DFT results

HfGeO4(001)–Re(0001) interface
functional: r2SCAN+rVV10
film–substrate separation: 1.30 Å